Simulation summary

Crystal; Space group; Case; Method; Remark; Result
Cu; Fm-3m; Bi solute atom at the (111) surface, unreconstructed vicinal (332) surface, close-packed B-type steps (triangular microfacet), terrace width 11.7 Å, one Bi per 7.6 Å of step length, relative to Bi substituting for a surface Cu atom at the terrace center; PBEsol; "not checked against measurements; sensitive to the k-mesh"; "E_site (solute replacing Cu at the step edge) -0.48 eV; relative energy of the solute on a first-layer Cu lattice site at the base of the step 1.49 eV; E_site (solute adatom attached to the step, μ_Cu = E_bulk per atom) -0.27 eV; energy of the terrace adatom site, with the extra Cu atom at its bulk chemical potential 0.39 eV"
CdSe; P63mc; Al on Cd's site at the I2 stacking fault on (0001), charge +1, relative to its site in the bulk on the polar fault's lower-energy side; HSE06 on r2SCAN geometries (VASP); "not checked against measurements; uncertain by about 0.01 eV from the potential step across the fault"; "E_site at d = 0.4 Å from the fault center (cation-face side, cubic layer) 0.024 eV; relative energy of the site in a cubic-stacked layer 3.1 Å from the fault centre towards the anion-terminated face -0.005 eV"
Mo; Im-3m; Ga solute atom at the (110) surface, unreconstructed vicinal (5 4 -1) surface, steps along [1-11], terrace width 11.5 Å, one Ga per 8.1 Å of step length, relative to Ga substituting for a surface-layer Mo atom at the terrace center; r2SCAN+rVV10 on rescaled PBEsol geometries; not checked against measurements; "E_site (solute replacing Mo at the step edge) -0.23 eV; relative energy of the solute on a first-layer Mo lattice site at the base of the step 0.87 eV; E_site (solute adatom attached to the step, μ_Mo = E_bulk per atom) 0.03 eV; energy of the terrace adatom site, with the extra Mo atom at its bulk chemical potential 0.86 eV"
InP; F-43m; interstitial H at the coherent twin boundary on (111), a rotation twin, charge +1, relative to its lowest site in the bulk on the polar fault's lower-energy side; r2SCAN (VASP); "not checked against measurements; a relaxation didn't converge; uncertain by about 0.005 eV from the potential step across the fault"; "site energy at 5.0 Å from the fault center toward the cation face, next to 1 P 0.007 eV; defect site energy at a distance of 5.2 Å from the central plane of the fault in the anion-face direction (coordination: 1 P) 0.023 eV; defect site energy at a distance of 7.3 Å from the central plane of the fault in the anion-face direction (coordination: 1 P) 0.270 eV; site energy at 8.5 Å from the fault center toward the cation face, next to 1 P 0.008 eV"
W; Im-3m; Mo solute atom at the (110) surface, unreconstructed vicinal (5 4 -1) surface, steps along [1-11], terrace width 11.6 Å, one Mo per 8.2 Å of step length, relative to Mo substituting for a surface-layer W atom at the terrace center; PBEsol; not checked against measurements; "E_site (solute replacing W at the step edge) -0.15 eV; relative energy of the solute on a first-layer W lattice site at the base of the step 0.11 eV; E_site (solute adatom attached to the step, μ_W = E_bulk per atom) 0.40 eV; energy of the terrace adatom site, with the extra W atom at its bulk chemical potential 1.09 eV"